Calculations on arsenic-site oxygen in AsMg2P3Si2 (space group C2) with r²SCAN with HSE06 band edges yield a (+1/0) defect level above the top of the valence band of 0.98 eV, a donor ionization energy (+1/0) of 0.95 eV, an acceptor ionization energy (0/-1) of 1.44 eV and a (0/-1) defect level below the bottom of the conduction band of 0.49 eV.

Calculations on F on O's site in GaAl3O6 (space group R-3) (site 18f at 0.0 0.31 0.13) with r²SCAN with HSE06 band edges (remark: further charges may be stable) yield a (+1/0) defect level above the top of the valence band of 5.85 eV and a donor ionization energy (+1/0) of 1.03 eV.